{"compound": "monoclinic MnAl2B6", "space_group": "C2/m, #12", "method": "PBEsol", "mean distance d_avg of the 12 nearest atoms from the Mn site [angstrom]": 2.335}
{"compound": "monoclinic MnFeB8", "space_group": "C2/m, #12", "method": "PBE", "mean distance d_avg of the 12 nearest atoms from the Mn site [angstrom]": 2.144}
{"compound": "monoclinic CrMnB8", "space_group": "C2/m, #12", "method": "PBE", "mean distance d_avg of the 12 nearest atoms from the Mn site [angstrom]": 2.152}